CuNi2Mn (100) surface (I4/mmm, tetragonal), 5.4 Å film; GGA-PBEsol; average nearest-neighbor distance 2.436 Å; film thickness measured between the outermost atomic centers 3.684 Å; shortest nearest-neighbor distance 2.384 Å
Pt3Co (Pm-3m, cubic); r²SCAN (remark: doubtful); ΔHf -0.14 eV atom⁻¹
GaIn3Te2Se2 (Pm, monoclinic), Cu_i[0] defect, 32-atom cell; HSE06+D3(BJ); calculated maximum gap around the Fermi energy 0.627 eV; calculated electronic gap between occupied and empty levels 0.000 eV
YCuAs2 (I4/mmm), (100) surface, 7.7 Å film; GGA-PBEsol; WF 4.47 eV
InPt5, film with its surfaces parallel to the (010) planes, about 12 Å thick, with Cu for the outermost Pt; GGA-PBEsol; WF 4.20 eV
AuMoV2 (110) surface (P4/mmm, tetragonal), 6.6 Å film; HSE; calculated energy band gap 0.00 eV
Al3AgTa2 (10-10) surface (P63/mmc, hexagonal), 13.4 Å film; r²SCAN+SOC; DOS near EF (about ±0.2 eV) 0.328 states/eV per atom
Cu3Ni2Co2 (10-11) surface (R-3m, rhombohedral), 8.5 Å film; GGA-PBEsol; DOS near EF (about ±0.2 eV) 1.001 states/eV per atom; electron spin polarization in an energy window around EF -67.19 %; largest single-site spin moment (m_max) 1.841 μ_B
RuNi6Zn (P4/mmm), neutral Ni vacancy (next to 8 Ni and 4 Zn), 32-atom cell; MS-B86bl; DOS near EF (about ±0.4 eV) 1.301 states/eV per atom
NiFe2W (P4/mmm, tetragonal), Co_Fe defect, 1 in 16; r²SCAN (remark: doubtful); DOS near EF (about ±0.4 eV) 0.646 states/eV per atom; electron spin polarization in an energy window around EF -15.57 %; total magnetization of the cell 14.92 μ_B; largest single-site spin moment (m_max) 1.942 μ_B
ScSbSeTe2 (C2/m, monoclinic), V_Se[0] defect (next to 6 Sc), 30-atom cell; DFT-LDA; DOS near EF (about ±0.4 eV) 0.300 states/eV per atom
HfPd2In (P4/mmm); HISS; DOS near EF (about ±0.4 eV) 0.335 states/eV per atom
YLiI2Br2 (P2/m, monoclinic); HSE06+D3; mean separation ⟨d⟩ between bromine and its 3 closest neighbors 2.843 Å
Gd2BiO2 (I4/mmm), F substituting for O, 25% F; r²SCAN; DOS near EF (about ±0.4 eV) 0.186 states/eV per atom; electron spin polarization in an energy window around EF -3.60 %; total magnetization of the cell 27.92 μ_B; largest single-site spin moment (m_max) 6.903 μ_B
Ga2In6As5Sb3 (Pm, monoclinic), Ge_Sb defect (next to 1 Ga and 3 In), 1 in 6; PET-OMAD-S (machine-learned potential); substitutional energy 0.57 eV
W5Ag3 (Immm), (100) surface, 5.0 Å film; r²SCAN (remark: doubtful: the cell's symmetry or starting geometry may have kept it from a lower structure); average nearest-neighbor distance 2.582 Å; film thickness measured between the outermost atomic centers 4.416 Å; shortest nearest-neighbor distance 2.452 Å